{"compound": "hydroxylated monoclinic HfO₂ (-111) facet with 2.3 terminal OH and 2.3 μ-OH groups per nm²", "system": "Hf atom (in HHfI2O; bonded to O and 2 I, and to 3 O of the surface) of the adsorbed product of the step O-HfI3* + H2O → O-HfI2(OH)* + HI (earlier: HfI4 binds at O-H and loses I as HI), 0.76 nm⁻² coverage", "method": "r2SCAN ΔSCF on r2SCAN+rVV10 geometries", "remark": "its lab check passed, but had no case like this; the product may have lower forms; less sure for a transition metal in a compound", "Hf 4f7/2 relative binding energy (substrate line set to zero) [eV]": 0.54, "initial-state contribution to the Hf 4f7/2 core-level shift relative to the substrate peak [eV]": 0.63, "final-state (screening) contribution to the Hf 4f7/2 binding energy shift from the substrate line [eV]": -0.09}